Formula & Case & Method & Remark & Result \\
\hline
gas-phase reaction Ru(C2H5)Cp(CO) + Si(NH2)(OSiH3)3 → RuH(NHSi(OSiH3)3)(C2H5)Cp(CO) & second reactant: a molecular model of an amino group on oxide; surface modeled: silicon oxynitride & ωB97M-V//ωB97X-D3(BJ) & not checked against measurements; a species has a lower, rearranged form & ΔH$_{rxn}$ at 298 K 41.7 kJ/mol; Gibbs free energy of the products relative to the reactants at 100 °C and 1 bar 121.2 kJ/mol; Gibbs free energy of the products relative to the reactants at 200 °C and 1 bar 143.0 kJ/mol; Gibbs free energy of the products relative to the reactants at 300 °C and 1 bar 164.7 kJ/mol; Gibbs free energy of the products relative to the reactants at 400 °C and 1 bar 186.3 kJ/mol \\
m-hafnia & defect pair of a magnesium-on-hafnium substitution and a titanium-on-hafnium substitution, in its lowest form at each charge & r²SCAN & the pair may not be bound; not checked against measurements & relaxation volume ΔV$_{rel}$ of the -3 charge state, Fermi energy at the valence band edge 3.3 Å^3; V$_{rel}$ (q = -3, E$_{F}$ = CBM) 0.7 Å^3 \\